Cs2CuInBi2 in #72
functional: PBEsol
formation energy per atom: -0.20 eV per atom

Cu2PtGa in #123
functional: r2SCAN+rVV10
formation energy per atom: -0.34 eV per atom

RbWO3 in Pm-3m
functional: r2SCAN+rVV10
formation energy per atom: -2.29 eV per atom

Ni6Cu12O in #11
functional: r2SCAN
formation energy per atom: -0.02 eV per atom

IrCu2Zn5 in #123
functional: r2SCAN
formation energy per atom: -0.16 eV per atom

Ca2Cu6P5 in #139
functional: r2SCAN
formation energy per atom: -0.55 eV per atom

La6AgSb5 in #139
functional: r2SCAN
formation energy per atom: -1.24 eV per atom

La2Co2Si2I in #139
functional: r2SCAN
formation energy per atom: -0.88 eV per atom

Mg24Zn7TiS32 in #221
functional: PBEsol
formation energy per atom: -1.26 eV per atom

HfNbO3N in #2
functional: r2SCAN
formation energy per atom: -2.83 eV per atom

CdBeTe2 in #92
functional: r2SCAN+rVV10
formation energy per atom: -0.41 eV per atom

ordered Mg1.25Cd0.75HfO4 in #6
functional: r2SCAN+rVV10
formation energy per atom: -2.89 eV per atom

Er2UPt9 in #123
functional: r2SCAN
formation energy per atom: -1.08 eV per atom

Li6Al7O14 in #148
functional: r2SCAN
formation energy per atom: -2.88 eV per atom

SnIrO4 in #65
functional: r2SCAN
formation energy per atom: -1.31 eV per atom

Ca7PbTe8F48 in R3m
functional: r2SCAN0
formation energy per atom: -2.85 eV per atom